rutile-based superlattice of TiO2 and SnO2 layered parallel to the (100) plane, 2 and 1 cation planes in turn, stress-free, space group Pnn2, the ideal rutile cell's axes
functional: PBEsol on r²SCAN+rVV10 geometries
remark: not checked against measurements; the rutile cell can't hold a distortion that may lower it
average Born effective charge of O along the a axis: -2.67 e
mean O BEC along b: -2.73 e
avg. O Born effective charge (BEC, cc component): -3.18 e